Calculated properties

DFT (r2SCAN) predicts that MnCoGa (P3m1, No. 156) has a mean linear thermal expansion at 300 K in the full quasi-harmonic approximation by r2SCAN of 15.8 10⁻⁶/K and a share of the positive part of the expansion at 300 K that modes with a negative Grüneisen parameter cancel, by r2SCAN of 0.00 %. DFT (r2SCAN) predicts that La4CoNi (Pmc21) has a mean linear thermal expansion at 300 K in the full quasi-harmonic approximation by r2SCAN of 7.8 10⁻⁶/K, a share of the positive part of the expansion at 300 K that modes with a negative Grüneisen parameter cancel, by r2SCAN of 12 % and a thermal stress on silicon for each kelvin (from the expansion by r2SCAN) of 0.30 MPa/K. r2SCAN+rVV10 gives zinc-blende CdTe (F-43m) a mean linear thermal expansion at 300 K in the full quasi-harmonic approximation by r2SCAN of 4.6 10⁻⁶/K and a share of the positive part of the expansion at 300 K that modes with a negative Grüneisen parameter cancel, by r2SCAN of 56 %. When CdTe (F-43m) is measured, the linear thermal expansion coefficient is 5 10⁻⁶/K (cubic). r2SCAN+rVV10 gives ScInTe3 (R3m) a mean linear thermal expansion at 300 K in the full quasi-harmonic approximation by r2SCAN of 11.2 10⁻⁶/K, a share of the positive part of the expansion at 300 K that modes with a negative Grüneisen parameter cancel, by r2SCAN of 1 %, a lowest thermal expansion in any direction at 300 K by r2SCAN of 9.5 10⁻⁶/K, a highest thermal expansion in any direction at 300 K by r2SCAN of 12.2 10⁻⁶/K and a thermal expansion along the least expanding axis at 300 K by r2SCAN with dispersion forces of 9.5 10⁻⁶/K. DFT (r2SCAN) gives ZnInGaO4 (R3m, No. 160) a mean linear thermal expansion at 300 K in the full quasi-harmonic approximation by r2SCAN of 6.0 10⁻⁶/K and a share of the positive part of the expansion at 300 K that modes with a negative Grüneisen parameter cancel, by r2SCAN of 4 %. DFT (r2SCAN) predicts that 2H-AgCoO2 (P63/mmc) has a mean linear thermal expansion at 300 K in the full quasi-harmonic approximation by r2SCAN of 6.7 10⁻⁶/K, a share of the positive part of the expansion at 300 K that modes with a negative Grüneisen parameter cancel, by r2SCAN of 5 %, a lowest thermal expansion in any direction at 300 K by r2SCAN of 5.2 10⁻⁶/K and a highest thermal expansion in any direction at 300 K by r2SCAN of 7.2 10⁻⁶/K. DFT (r2SCAN) gives LiAgO (I4/mmm, No. 139) a mean linear thermal expansion at 300 K in the full quasi-harmonic approximation by r2SCAN of 14.4 10⁻⁶/K and a share of the positive part of the expansion at 300 K that modes with a negative Grüneisen parameter cancel, by r2SCAN of 5 %. r2SCAN+rVV10 predicts that CuSb (P63/mmc, No. 194) has a mean linear thermal expansion at 300 K in the full quasi-harmonic approximation by r2SCAN of 17.6 10⁻⁶/K and a share of the positive part of the expansion at 300 K that modes with a negative Grüneisen parameter cancel, by r2SCAN with dispersion forces of 0.00 %. DFT (r2SCAN) gives orthorhombic CaHfO3 (Pnma) a mean linear thermal expansion at 300 K in the full quasi-harmonic approximation by r2SCAN of 8.2 10⁻⁶/K, a share of the positive part of the expansion at 300 K that modes with a negative Grüneisen parameter cancel, by r2SCAN of 0.00 %, a lowest thermal expansion in any direction at 300 K by r2SCAN of 2.3 10⁻⁶/K and a highest thermal expansion in any direction at 300 K by r2SCAN of 12.2 10⁻⁶/K. As measured, CaHfO3 (Pnma) has a linear thermal expansion coefficient of 7.28 10⁻⁶/K (298 to 1273 K).